DFT results

trigonal AlGa$_{2}$As$_{3}$ (#156), (11$\bar{2}$0) surface plane, 4.0-Å-thick slab by WC -> electron affinity (EA) 3.5 eV
Pt2NiTe3, (100) film, about 8 Å thick (on the ordered crystal's own axes) by WC -> DOS near E$_{F}$ (about ±0.2 eV) 0.526 states/eV per atom
TaNbN (P3m1), (11-20) surface, 7.7 Å film by AM05 (remark: doubtful: it includes the strain energy of another functional's geometry) -> γ$_{surf}$ 3.1 J m⁻²
monoclinic In$_{2}$Al$_{4}$P$_{2}$As$_{3}$Sb (#8) by DFT-PBEsol -> V/N 25 Å^3/atom
cubic NiPtSi (#216) by DFT-PBE -> lowest zone-centre optic mode frequency (negative when imaginary) 197.0 1/cm
monoclinic NiFeB$_{2}$ (#11), (010) surface plane, 7.5-Å-thick slab by DFT-PBEsol (remark: doubtful) -> ionisation energy 5.4 eV
InGaPAs (R3m), (11-20) surface, 10.4 Å film by HSE06@PBE -> calculated VBM–CBM gap 1.6 eV
rhombohedral yttrium orthoaluminate (#167), (11$\bar{2}$0) surface plane, 10.5-Å-thick slab by optB88-vdW (remark: doubtful: it includes the strain energy of another functional's geometry) -> γ$_{surf}$ 1.7 J m⁻²
orthorhombic AlGa$_{2}$InP$_{4}$ (#38), neutral In on the Al site (InAl), supercell size: 32 atoms by MS2 -> calculated width of the largest electronic gap close to E$_{F}$ 1.601 eV, calculated E$_{gap}$ (HOMO-LUMO) 1.601 eV
tetragonal ThGeTe (#139) by DFT-r2SCAN -> unit-cell parameter a 4.230 Å, cell length c 18.42 Å
tetragonal Zr$_{4}$CaBa$_{3}$O$_{12}$ (#111) by DFT-PBEsol -> V/N 14 Å^3/atom
PtPd2 (I4/mmm), (001) surface, 5.9 Å film by DFT-r2SCAN -> γ$_{surf}$ 1.8 J m⁻²
SnSi3O8 (C2/m), neutral O vacancy (next to 2 Si and 1 Sn), 48-atom cell by r²SCAN+D3(BJ) -> calculated width of the largest electronic gap close to E$_{F}$ 3.966 eV, calculated E$_{gap}$ (HOMO-LUMO) 3.966 eV
alpha-titanium tribromide, two-dimensional structure, 1-layer by DFT (LDA) -> E$_{vac}$ − E$_{F}$ 5.3 eV
monoclinic TaTiGe$_{2}$Si$_{2}$ (#5), (100) surface plane, 4.3-Å-thick slab by DFT-PBEsol -> γ$_{surf}$ 1.7 J m⁻²
monoclinic HfMgSi$_{2}$O$_{7}$ (#5), substitutional Al on the Mg site (AlMg), site fraction 1/4 by DFT-PBE -> unit-cell parameter a 6.548 Å, lattice parameter b 8.538 Å, cell length c 4.690 Å, avg. dopant–NN distance (6 neighbors) 1.987 Å, relative change in mean atomic volume -1.589 %
monoclinic NbTaO$_{5}$ (#6), neutral interstitial H atom (H$_{\mathrm{i}}$), 28-atom supercell, referenced to the pure elements by DFT-PBE -> formation energy 2.4 eV
monoclinic Al$_{3}$GaIn$_{2}$P$_{6}$ (#8), neutral P vacancy defect (VP) (site 4 of 4), supercell size: 36 atoms by DFT-PBE (remark: doubtful) -> net μ$_{spin}$ per cell 0.443 Bohr magnetons, largest local magnetic moment (spin contribution) 0.035 Bohr magnetons
monoclinic Si$_{5}$GeN$_{8}$ (#6) by HSE06@PBE -> calculated width of the largest electronic gap close to E$_{F}$ 5.427 eV, calculated E$_{gap}$ (HOMO-LUMO) 5.427 eV
tetragonal CoFeB$_{2}$ (#119) by MACE-MPA-0 (machine-learned potential) -> B$_{0}$ 242 GPa
tetragonal Al$_{5}$P$_{4}$As (#82), (100) surface plane, 13.1-Å-thick slab by SevenNet-0 (machine-learned potential) -> γ$_{surf}$ 1.4 J m⁻²
trigonal Sn$_{2}$GeSeTe$_{2}$ (#156), (11$\bar{2}$0) surface plane, 6.4-Å-thick slab by SCAN (remark: doubtful: it includes the strain energy of another functional's geometry) -> γ$_{surf}$ 0.4 J m⁻²
cubic BaZrO3 (Pm-3m), neutral Zr vacancy, 40-atom cell by DFT-PBE (remark: doubtful: the moment doesn't fit the electron count, so bands are partly filled on this k-mesh) -> net μ$_{spin}$ per cell 3.009 Bohr magnetons, largest local magnetic moment (spin contribution) 0.412 Bohr magnetons
rhombohedral LaKTe$_{2}$ (#166), neutral K interstitial (K$_{\mathrm{i}}$), supercell size: 28 atoms by DFT-PBE (remark: doubtful) -> net μ$_{spin}$ per cell 0.025 Bohr magnetons, largest local magnetic moment (spin contribution) 0.002 Bohr magnetons